Calculated properties

O3 Sn1 Zn1 (C2/m), +1.6% biaxial (100) strain at constant perpendicular cell length; PET-OMat-S (machine-learned potential); strain energy per atom 5.400 meV/atom; mean in-plane stress (negative in compression) 4.074 GPa
ordered W0.125Mo0.875N (P2/m), -0.5% biaxial strain parallel to (100); SevenNet-0 (machine-learned potential); strain energy per atom 0.871 meV/atom; mean in-plane stress (negative in compression) -2.762 GPa
B2 NiAl (Pm-3m), +2% [110] uniaxial strain; PET-OMat-S (machine-learned potential); strain energy per atom 2.891 meV/atom; σ_uniaxial (tensile > 0) 3.857 GPa
GaAlSb2 (Cm), -0.8% uniaxial strain along [001]; PET-OMAD-S (machine-learned potential); strain energy per atom 0.358 meV/atom; σ_uniaxial (tensile > 0) -0.492 GPa
Au2 Ge2 Te5 (P-3m1), -2.4% [1-100] uniaxial strain; rev-vdW-DF2; strain energy per atom 2.836 meV/atom; σ_uniaxial (tensile > 0) -1.464 GPa
ordered InTe0.5Se0.25S0.25, 2D slab, uniaxial Δa/a_0 = -1.5%, with a the shortest lattice vector; MACE-MPA-0 (machine-learned potential); strain energy per atom 1.030 meV/atom; uniaxial stress as force per unit width (positive for tension) -0.585 N/m
Ag1 La1 O2 (P-6m2), -4.5% biaxial (0001) strain at constant perpendicular cell length; PBEsol+D3 (remark: doubtful: it includes the strain energy of another functional's geometry); strain energy per atom -6.483 meV/atom
S2 Se1 Sn3 (Immm), -1% biaxial strain parallel to (100); PBEsol; strain energy per atom 1.921 meV/atom; mean in-plane stress (negative in compression) -1.127 GPa
Ba2 Bi1 O6 Ta1 (C2/m), -0.5% biaxial strain parallel to (001); PBEsol; strain energy per atom 0.506 meV/atom; mean in-plane stress (negative in compression) -0.955 GPa
rock-salt PbTe (Fm-3m), -2% [001] uniaxial strain; PET-OMAD-S (machine-learned potential); strain energy per atom 5.405 meV/atom; σ_uniaxial (tensile > 0) -2.725 GPa
ordered Ta0.25Nb0.75P (Pmm2), +2.4% biaxial strain parallel to (010); PBEsol; strain energy per atom 17.28 meV/atom; mean in-plane stress (negative in compression) 7.406 GPa
B2PN, sheet, -0.8% uniaxial strain along a shortest lattice vector; PET-MAD-S 1.6 (machine-learned potential); strain energy per atom 1.381 meV/atom; uniaxial stress as force per unit width (positive for tension) -1.418 N/m
Cl4 K2 Pd1 (P4/mmm), -0.75% biaxial strain parallel to (001); r2SCAN; strain energy per atom 0.512 meV/atom; mean in-plane stress (negative in compression) -0.263 GPa
ordered Hf0.75Ti0.25S2 (P2/m), +1.5% biaxial (001) strain at constant perpendicular cell length; PET-OMAD-S+D3(BJ) (machine-learned potential); strain energy per atom 4.514 meV/atom; mean in-plane stress (negative in compression) 2.423 GPa
K2SbNbO6 (P4/mmm), -1.6% biaxial strain in the (001) plane; PBEsol; strain energy per atom 10.01 meV/atom; mean in-plane stress (negative in compression) -7.598 GPa
Bi1 Ge1 Mg10 (C2), +2.4% biaxial (001) strain at constant perpendicular cell length; LDA (remark: doubtful); strain energy per atom 7.768 meV/atom
PdNi3Sn4 (Pm), +2% biaxial strain in the (100) plane; PBEsol (remark: doubtful); strain energy per atom 3.247 meV/atom
Bi1 Sb1 Se2 Te1 (C2/m), -2% [001] uniaxial strain; PBE+D3(BJ); strain energy per atom 2.055 meV/atom; σ_uniaxial (tensile > 0) -1.120 GPa
ordered CdS0.2Te0.8 (R3m), -1.6% [11-20] uniaxial strain; PBEsol; strain energy per atom 1.173 meV/atom; σ_uniaxial (tensile > 0) -0.666 GPa
wurtzite LiF (P63mc), +1% biaxial strain parallel to (0001); WC; strain energy per atom 0.415 meV/atom; mean in-plane stress (negative in compression) 0.655 GPa
ordered Hf0.5Ti0.5S2 (P2/m), [010]–[001] shear strain: +1.5%; rev-vdW-DF2; strain energy per atom 0.889 meV/atom; shearing stress (τ) 0.944 GPa
orthorhombic BaPbO3, +0.8% biaxial strain parallel to (001); PET-OMat-S (machine-learned potential); strain energy per atom 1.086 meV/atom; mean in-plane stress (negative in compression) 1.314 GPa
Hf1 Mg2 O6 Si1 (R3), -1.2% [0001] uniaxial strain; PBE; strain energy per atom 1.102 meV/atom; σ_uniaxial (tensile > 0) -2.538 GPa
ordered Ga0.75Al0.25As (Pm), +2% biaxial (001) strain at constant perpendicular cell length; PET-MAD-S 1.6 (machine-learned potential); strain energy per atom 9.166 meV/atom; mean in-plane stress (negative in compression) 3.085 GPa
Ba2 Ca1 O9 Ti3 (P4/mmm), +1% biaxial strain parallel to (001); rigid-ion Morse (force field); strain energy per atom 1.832 meV/atom; mean in-plane stress (negative in compression) 2.315 GPa
ordered Ga0.5Al0.5N (P3m1), +2% biaxial (0001) strain at constant perpendicular cell length; PBEsol; strain energy per atom 12.41 meV/atom; mean in-plane stress (negative in compression) 9.054 GPa
ordered MoS1.5Te0.5 (P3m1), +0.75% [0001] uniaxial strain; LDA; strain energy per atom 0.129 meV/atom; σ_uniaxial (tensile > 0) 0.407 GPa
NiAgCu2 (I-4m2), -1.2% uniaxial strain along [110]; PET-MAD-S 1.6 (machine-learned potential); strain energy per atom 0.897 meV/atom; σ_uniaxial (tensile > 0) -1.879 GPa
Al2 O3 (R-3), -1% [0001] uniaxial strain; rigid-ion Morse (force field); strain energy per atom 0.893 meV/atom; σ_uniaxial (tensile > 0) -3.325 GPa
Co1 Mn1 Ni1 Pd1 (Pmmm), -1% biaxial strain parallel to (100); PET-OMat-S (machine-learned potential); strain energy per atom 1.507 meV/atom; mean in-plane stress (negative in compression) -1.952 GPa
2H-SnS2 (P-3m1), -2.4% biaxial strain in the (0001) plane, other dimensions held; PBE+D3(BJ); strain energy per atom 13.94 meV/atom; mean in-plane stress (negative in compression) -4.274 GPa
ordered CsGeBr1.5I1.5 (Cm), -2.4% biaxial strain parallel to (001); PET-OMat-S (machine-learned potential); strain energy per atom 3.535 meV/atom; mean in-plane stress (negative in compression) -0.569 GPa